Calculated properties

Calculations on an O dangling bond (backed by one Ge) with added H near the interface of GeO2 on Ge(001) (5.0 Å into the amorphous GeO2 from interface 2) with HISS (remark: one site in one model; a lower structure may be missing; not checked against measurements) yield a binding energy (positive if bound) relative to a free H atom (charge 0 before and after) of 5.45 eV, a binding energy (positive if bound) relative to a free H atom (Fermi level at the VBM of Ge) of 5.45 eV, a binding energy (positive if bound) relative to a free H atom (Fermi level at mid-gap of Ge) of 5.20 eV and a binding energy (positive if bound) relative to a free H atom (Fermi level at the CBM of Ge) of 4.74 eV.
Calculations on a Si dangling bond (backed by two Si and one O) with added H near the interface of Al-doped HfO2/SiO2 on Si(001) (0.6 Å into the Si from interface 1, the upper (001) face of Si against SiO2) with hybrid DFT (HSE06) (remark: one site in one model; a lower structure may be missing; this method missed its lab check) yield a binding energy (positive if bound) relative to a free H atom (charge 0 before and after) of 3.64 eV, a binding energy (positive if bound) relative to a free H atom (Fermi level at the VBM of Si) of 3.34 eV, a binding energy (positive if bound) relative to a free H atom (Fermi level at mid-gap of Si) of 3.64 eV and a binding energy (positive if bound) relative to a free H atom (Fermi level at the CBM of Si) of 3.64 eV.
Calculations on N on O's site with added H near the interface of amorphous SiO2 on amorphous InGaZnO4 (1.3 Å into the amorphous InGaZnO4 from interface 1) with hybrid DFT (HSE06) (remark: one site in one model; not checked against measurements) yield a binding energy (positive if bound) relative to a free H atom (charge 0 before and after) of 4.68 eV and a binding energy (positive if bound) relative to a free H atom (Fermi level at the CBM of amorphous InGaZnO4) of 4.21 eV.
With HISS, we obtain for H-decorated O vacancy near the interface of amorphous Al2O3 on amorphous SiO2 (1.2 Å into the amorphous Al2O3 from interface 2) (remark: one site in one model; a lower structure may be missing; the passivant doesn't stay bonded at the defect; includes a wider rearrangement of the stack; not checked against measurements) a binding energy (positive if bound) relative to a free H atom (charge +2 before and after) of 1.39 eV.
With DFT (r2SCAN), we obtain for a Si dangling bond (backed by three N) with added H near the interface of Si3N4 on the polar faces of Al0.25Ga0.75N (1.0 Å into the amorphous Si3N4 from interface 2, the N face, (000-1), of Al0.25Ga0.75N against Si3N4) (remark: one site in one model; a lower structure may be missing; not checked against measurements) a binding energy (positive if bound) relative to a free H atom (Fermi level at mid-gap of Al0.25Ga0.75N) of 2.86 eV and a binding energy (positive if bound) relative to a free H atom (Fermi level at the CBM of Al0.25Ga0.75N) of 3.95 eV.
With HISS, we obtain for a •N≡Si2Ga dangling bond with an added H, near the interface of Si3N4 on polar-face GaN (1.3 Å into the amorphous Si3N4 from interface 1, the Ga face, (0001), of GaN against Si3N4) (remark: one site in one model; the carrier is trapped on other atoms nearby; a lower structure may be missing; a form with H as a separate proton is probably lower; not checked against measurements) a binding energy (positive if bound) relative to a free H atom (charge 0 before and after) of 4.58 eV.
With HISS, we obtain for N on O's site with added H near the interface of amorphous Al2O3 on amorphous InGa3Zn2O8 (0.2 Å into the amorphous InGa3Zn2O8 from interface 1) (remark: one site in one model; a nearby site is lower; a lower state of another sort isn't counted; includes a wider rearrangement of the stack; the passivant doesn't stay bonded at the defect; its depth differs with its charge; not checked against measurements) a binding energy (positive if bound) relative to a free H atom (charge +3 before and after) of 3.80 eV.
Calculations on O on N's site with added H near the interface of pseudomorphic Al0.25Ga0.75N on GaN(0001) (3.4 Å into the Al0.25Ga0.75N from interface 1, the Ga face, (0001), of GaN against Al0.25Ga0.75N) with HISS (remark: one site in one model; its depth differs with its charge; not checked against measurements) yield a binding energy (positive if bound) relative to a free H atom (Fermi level at the VBM of GaN) of 3.21 eV and a binding energy (positive if bound) relative to a free H atom (Fermi level at mid-gap of GaN) of 1.18 eV.
Calculations on an O vacancy plus H close to the interface between orthorhombic-phase Hf0.5Zr0.5O2(100) and amorphous Al2O3 (0.7 Å into the amorphous Al2O3 from interface 1) with hybrid DFT (HSE06) (remark: one site in one model; a lower structure may be missing; the passivant doesn't stay bonded at the defect; not checked against measurements) yield a binding energy (positive if bound) relative to a free H atom (charge +2 before and after) of 0.77 eV.
Calculations on S on C's site with added H near the interface of SiO2 on 4H-SiC(11-20) (2.2 Å into the 4H-SiC from interface 1) with HISS (remark: one site in one model; not checked against measurements) yield a binding energy (positive if bound) relative to a free H atom (charge +1 before and after) of 2.83 eV, a binding energy (positive if bound) relative to a free H atom (charge 0 before and after) of 1.10 eV, a binding energy (positive if bound) relative to a free H atom (charge -1 before and after) of 2.11 eV, a binding energy (positive if bound) relative to a free H atom (Fermi level at mid-gap of 4H-SiC) of 2.83 eV and a binding energy (positive if bound) relative to a free H atom (Fermi level at the CBM of 4H-SiC) of 1.76 eV.
With HISS, we obtain for a near-interface V_Si decorated with H at the Si3N4–Si(001) interface (3.8 Å into the Si from interface 1) (remark: one site in one model; the defect moves or rebonds away from this site; includes a wider rearrangement of the stack; the carrier is trapped on other atoms nearby; not checked against measurements) a binding energy (positive if bound) relative to a free H atom (charge 0 before and after) of 2.38 eV.
Calculations on H-decorated O vacancy near the interface of amorphous HfO2 on amorphous Al2O3 (0.1 Å into the amorphous Al2O3 from interface 1) with HISS (remark: one site in one model; not checked against measurements) yield a binding energy (positive if bound) relative to a free H atom (charge 0 before and after) of 2.94 eV, a binding energy (positive if bound) relative to a free H atom (charge -1 before and after) of 3.20 eV and a binding energy (positive if bound) relative to a free H atom (Fermi level at the CBM of amorphous HfO2) of 3.12 eV.
With hybrid DFT (HSE06), we obtain for near-interface N_O plus H in an a-Al2O3/a-InGaZnO4 stack (6.5 Å into the amorphous InGaZnO4 from interface 1) (remark: one site in one model; includes a wider rearrangement of the stack; an unsure charge correction; its depth differs with its charge; the passivant doesn't stay bonded at the defect; not checked against measurements) a binding energy (positive if bound) relative to a free H atom (charge +5 before and after) of 2.55 eV, a binding energy (positive if bound) relative to a free H atom (Fermi level at the VBM of amorphous InGaZnO4) of 4.82 eV and a binding energy (positive if bound) relative to a free H atom (Fermi level at mid-gap of amorphous InGaZnO4) of 3.51 eV.
With hybrid DFT (HSE06), we obtain for an O vacancy with added H near the interface of orthorhombic Hf0.5Zr0.5O2(100) on amorphous SiO2 (3.0 Å into the orthorhombic Hf0.5Zr0.5O2 from interface 1) (remark: one site in one model; a nearby site is lower; a lower state of another sort isn't counted; the passivant doesn't stay bonded at the defect; its depth differs with its charge; not checked against measurements) a binding energy (positive if bound) relative to a free H atom (Fermi level at the VBM of orthorhombic Hf0.5Zr0.5O2) of 5.41 eV and a binding energy (positive if bound) relative to a free H atom (Fermi level at mid-gap of orthorhombic Hf0.5Zr0.5O2) of 2.63 eV.
Calculations on an O vacancy complexed with added hydrogen near the interface of a HfO2 film with its Ge(001) substrate (0.4 Å into the amorphous HfO2 from interface 1, the upper (001) face of Ge against HfO2) with DFT (r2SCAN) (remark: one site in one model; includes a wider rearrangement of the stack; the passivant doesn't stay bonded at the defect; not checked against measurements) yield a binding energy (positive if bound) relative to a free H atom (charge -1 before and after) of 3.09 eV.
Calculations on C on O's site with added H near the interface of amorphous Al2O3 on β-Ga2O3(-201) (0.8 Å into the β-Ga2O3 from interface 1) with hybrid DFT (HSE06) (remark: one site in one model; includes a wider rearrangement of the stack; the passivant doesn't stay bonded at the defect; not checked against measurements) yield a binding energy (positive if bound) relative to a free H atom (charge +4 before and after) of 1.37 eV, a binding energy (positive if bound) relative to a free H atom (charge +3 before and after) of 3.53 eV and a binding energy (positive if bound) relative to a free H atom (charge +2 before and after) of 2.50 eV.